With WC, we obtain for the (100) surface of Nb2WSi2 [P4/mbm] (13.1 Å film) (remark: doubtful: it includes the strain energy of another functional's geometry) a surface energy of 2.68 J m⁻². Calculations on the (101) surface of V3Cr2Ru [P4/mmm] (8.3 Å film) with DFT (LDA) (remark: doubtful: it includes the strain energy of another functional's geometry) yield a surface energy of 3.74 J m⁻². Calculations on the (100) surface of MgPt2Al [I4/mmm] (10.2 Å film) with HSE03+SOC (remark: doubtful: it includes the strain energy of another functional's geometry) yield a surface energy of 1.51 J m⁻². With WC, we obtain for the (110) surface of Au3In3Sn2 intermetallic [Pmm2] (9.5 Å film) (remark: doubtful: it includes the strain energy of another functional's geometry) a surface energy of 0.63 J m⁻². Calculations on the (100) surface of HfTaAg intermetallic [P4/nmm] (13.5 Å film) with DFT-r2SCAN yield a surface energy of 2.15 J m⁻². With DFT-HSE06, we obtain for the (11-20) surface of TaHfCN [R-3m] (7.9 Å film) (remark: doubtful: it includes the strain energy of another functional's geometry) a surface energy of 3.22 J m⁻². With r2SCAN+rVV10, we obtain for the (100) surface of magnesium manganese germanide MgMnGe [P4/nmm] (5.7 Å film) (remark: doubtful: it includes the strain energy of another functional's geometry) a surface energy of 1.43 J m⁻². With DFT-r2SCAN, we obtain for the (110) surface of Ti2RuRh [Fm-3m] (10.8 Å film) a surface energy of 2.07 J m⁻². Calculations on the (0001) surface of IrPd3As8 [R-3] (10.4 Å film) with HISS (remark: doubtful: it includes the strain energy of another functional's geometry) yield a surface energy of 1.47 J m⁻². Calculations on the (110) surface of Cu2Ge3O8 [C2/m] (9.7 Å film) with PBEsol+U (remark: not the ground state; doubtful: it includes the strain energy of another functional's geometry) yield a surface energy of 1.13 J m⁻². Calculations on the (101) surface of RhNi2Al3 [P4/mmm] (13.8 Å film) with DFT-r2SCAN yield a surface energy of 2.38 J m⁻². With HISS+SOC, we obtain for the (010) surface of W2Ga2Al7 intermetallic [C2/m] (12.2 Å film) (remark: doubtful: it includes the strain energy of another functional's geometry) a surface energy of 1.54 J m⁻².